Calculated properties

formula  space group  functional  remark  result
CrNiGe  P-62m, no. 189  r2SCAN  -  plasma frequency 1.98 eV; root-mean-square Fermi velocity 2.45 ×10⁵ m/s; bulk resistivity × electron mean free path 32.7 ×10⁻¹⁶ Ω m²; minimum unscreened plasma frequency 1.56 eV; highest plasma frequency ω_p in any direction 2.63 eV; figure of merit ρλ along the optimal transport axis 19.7 ×10⁻¹⁶ Ω m²
Ba2Pt6SnSi  C2/m  r2SCAN  -  real permittivity ε′ at 633 nm 0.99; imaginary relative permittivity (2nk) at 633 nm 21
Sc2IrAgGa4  Amm2  r2SCAN  -  C_abs/V of a small sphere in water (400–700 nm) 14 μm²/μm³; C_abs/V of a small sphere in water (700–1350 nm) 5.3 μm²/μm³
Ca3Pd2As4  C2/m, no. 12  r2SCAN  -  spectral reflectance R(λ) at 450 nm 42 %; spectral reflectance R(λ) at 550 nm 41 %; spectral reflectance R(λ) at 633 nm 44 %; spectral reflectance R(λ) at 650 nm 43 %
BaB2S6  Cmce, no. 64  r2SCAN  -  Ba 5p orbital occupancy per atom 6.0; mean energy of the filled barium 5p states measured from the valence band edge -12.50 eV; B 2p orbital occupancy per atom 2.3; S 3p orbital occupancy per atom 4.4; mean energy of the filled sulfur 3p states measured from the valence band edge -3.08 eV
MgMn4O8  Imm2, no. 44  r²SCAN+U  -  NN Mn–O separation 1.86 Å; NN Mg–O separation 1.98 Å
MnPdS2  R-3m  r2SCAN  metallic, and in good metals electrons carry most of the heat  B/G 2.40; longitudinal acoustic velocity 4.53 km s⁻¹; shear sound velocity 2.34 km s⁻¹; v_m 2.62 km s⁻¹; Θ_D 300 K; minimal lattice thermal conductivity (k_min) 0.75 W m⁻¹ K⁻¹
LaMn3Rh4O12  Im-3, no. 204  r²SCAN+U  -  average Bader charge of La 2.18 e; average Bader charge of Mn 1.80 e; average Bader charge of Rh 1.41 e; average Bader charge of O -1.10 e